Task: estimate the DFT (r2SCAN) result for an In atom (with a share of the trapped electrons; neighbours O at 2.11, 2.20 and 2.37 Å; nearest metal Zn at 2.81 Å; 2.67 Å from the defect) at an O vacancy holding one H (charge -1; as H on metal; the missing O was bonded to 1 In, 1 Ga and 1 Zn; nearest metals Zn at 1.6 Å, Ga at 2.1 Å, In at 2.7 Å, In at 3.6 Å and In at 3.7 Å) in low-density non-crystalline InGaZnO₄ (mass density 5.24 g/cm³) (remark: such values missed their lab check, which had only other elements; a learned potential made the glass; metals trap two of the electrons, and in HSE06 such forms are almost never as stable as charge +1; includes a lasting rearrangement of the glass).
Answer: quadrupole coupling C_Q of ¹¹⁵In -336 MHz and field-gradient asymmetry η 0.68